DFT results

## MoCrV5Ti [#71]
LDA results
remark: doubtful: it includes the strain energy of another functional's geometry
energy of mixing from TiV5Mo2 and TiV5Cr2 in the I4/mmm structure: 8.262 meV/atom